Calculated properties

B1 zirconium monocarbide by r2SCAN meta-GGA → mean density of states in a window of roughly ±0.2 eV centred on E<sub>F</sub> 0.134 states/eV per atom, isotropically averaged Drude plasma energy 3.222 eV, product of resistivity and electron mean free path, averaged over directions 32.20 10⁻¹⁶ Ω m²
B2 RuZr by DFT (PBE) → mean density of states in a window of roughly ±0.2 eV centred on E<sub>F</sub> 0.314 states/eV per atom, average Fermi velocity 6.586 10⁵ m/s
3C-elemental silver, +3% [110]/[001] shear strain by SCC-DFTB (tight binding) → mean density of states in a window of roughly ±0.2 eV centred on E<sub>F</sub> 0.336 states/eV per atom, average Fermi velocity 11.68 10⁵ m/s, E<sub>strain</sub> 0.122 meV/atom, σ<sub>shear</sub> 0.399 GPa
HfZrN<sub>2</sub> (P-6m2) by DFT-LDA → mean density of states in a window of roughly ±0.2 eV centred on E<sub>F</sub> 0.251 states/eV per atom
LaAl2Ge2 (P-3m1) by DFT (PBE) → mean density of states in a window of roughly ±0.2 eV centred on E<sub>F</sub> 0.371 states/eV per atom
Nb<sub>2</sub>CN (P-6m2) by DFT (PBE) → mean density of states in a window of roughly ±0.2 eV centred on E<sub>F</sub> 0.417 states/eV per atom
VTaC<sub>2</sub> (P3m1), keeping the TaSiC<sub>2</sub> lattice by DFT (PBEsol) → mean density of states in a window of roughly ±0.2 eV centred on E<sub>F</sub> 0.802 states/eV per atom, average Fermi velocity 3.092 10⁵ m/s, isotropically averaged Drude plasma energy 4.744 eV, free-carrier plasma energy in the ab plane 3.655 eV, Drude plasma energy ħω_p along the c axis 6.387 eV, product of resistivity and electron mean free path, averaged over directions 8.529 10⁻¹⁶ Ω m²
FeTi (Pm-3m), keeping the TiRu lattice by DFT (PBEsol) (remark: doubtful) → mean density of states in a window of roughly ±0.2 eV centred on E<sub>F</sub> 0.344 states/eV per atom
InTe (Fm-3m), at 6 GPa by DFT-LDA → mean density of states in a window of roughly ±0.2 eV centred on E<sub>F</sub> 0.390 states/eV per atom, average Fermi velocity 11.67 10⁵ m/s
rutile osmium dioxide by WC (remark: doubtful) → mean density of states in a window of roughly ±0.2 eV centred on E<sub>F</sub> 0.462 states/eV per atom
Nb<sub>3</sub>Ti (P4/mmm), keeping the TiW<sub>3</sub> lattice by DFT (PBE) → mean density of states in a window of roughly ±0.2 eV centred on E<sub>F</sub> 1.533 states/eV per atom, average Fermi velocity 4.221 10⁵ m/s
B2 cobalt aluminide (Pm-3m) by rVV10 → mean density of states in a window of roughly ±0.2 eV centred on E<sub>F</sub> 0.439 states/eV per atom, average Fermi velocity 2.785 10⁵ m/s, isotropically averaged Drude plasma energy 3.947 eV, product of resistivity and electron mean free path, averaged over directions 17.19 10⁻¹⁶ Ω m²
CdO (cadmium(II) oxide) (Fm-3m) by TPSS → mean density of states in a window of roughly ±0.2 eV centred on E<sub>F</sub> 0.042 states/eV per atom
CoAuAl2 (Fm-3m) by r2SCAN meta-GGA → mean density of states in a window of roughly ±0.2 eV centred on E<sub>F</sub> 0.604 states/eV per atom, average Fermi velocity 5.097 10⁵ m/s, G<sub>VRH</sub> 28.48 GPa, Hill Young's modulus E<sub>H</sub> 80.87 GPa, elastic stiffness constant C<sub>11</sub> 171.4 GPa, elastic stiffness constant C<sub>12</sub> 166.3 GPa
AlRuTa<sub>2</sub> (I4/mmm) by DFT (PBEsol) → mean density of states in a window of roughly ±0.2 eV centred on E<sub>F</sub> 0.952 states/eV per atom, average Fermi velocity 4.082 10⁵ m/s, isotropically averaged Drude plasma energy 5.593 eV, free-carrier plasma energy in the ab plane 5.732 eV, Drude plasma energy ħω_p along the c axis 5.304 eV, product of resistivity and electron mean free path, averaged over directions 7.452 10⁻¹⁶ Ω m²
AuScGe (P6<sub>3</sub>mc), biaxially strained by -3% in the (0001) plane by DFT (PBEsol) (remark: doubtful) → mean density of states in a window of roughly ±0.2 eV centred on E<sub>F</sub> 0.187 states/eV per atom